DFT results

[LAK on r2SCAN geometries] amorphous phase of In-Ga-Zn-O with 2:1:3 cation stoichiometry, O atom (bonded to 1 Ga and 3 Zn; 3.50 Å from the defect) at interstitial H (charge -1; as H on metal; nearest metals Zn at 1.6 Å, In at 1.9 Å, Zn at 2.4 Å, Zn at 2.5 Å and Ga at 2.9 Å) (remark: such values missed their lab check; a learned potential made the glass; usually not the lowest form at this charge): nuclear quadrupole coupling constant C_Q of ¹⁷O = 2.36 MHz